First-principles data

- amorphous oxide of In and Zn in the atomic ratio 1:2, Zn atom (bonded to 4 O; 3.64 Å from the defect) at interstitial H (charge +1; as a hydroxyl; nearest metals Zn at 2.4 Å, Zn at 2.5 Å, Zn at 2.6 Å, Zn at 2.7 Å and In at 2.7 Å): DFT (r2SCAN) (remark: such values missed their lab check; a learned potential made the glass) ⁶⁷Zn C_Q 22.7 MHz, asymmetry parameter of the nuclear quadrupole interaction 0.13
- amorphous oxide of Ga and Zn in the atomic ratio 1:2, Zn atom (bonded to 4 O at 1.84 to 2.17 Å), pristine structure from quench run 3: DFT (r2SCAN) (remark: such values missed their lab check; a learned potential made the glass) ⁶⁷Zn C_Q -28.3 MHz, asymmetry parameter of the nuclear quadrupole interaction 0.87
- amorphous oxide of Ga and Zn in the atomic ratio 1:5, Zn atom (bonded to 3 O; to 4 O without the defect; 2.68 Å from the defect) at an O vacancy holding two H (charge +2; as one H on metal and a hydroxyl; the missing O was bonded to 4 Zn; nearest metals Zn at 1.9 Å, Zn at 2.0 Å, Zn at 2.4 Å, Zn at 2.7 Å and Zn at 3.5 Å): LAK on r2SCAN geometries (remark: such values missed their lab check; a learned potential made the glass) ⁶⁷Zn C_Q 50.7 MHz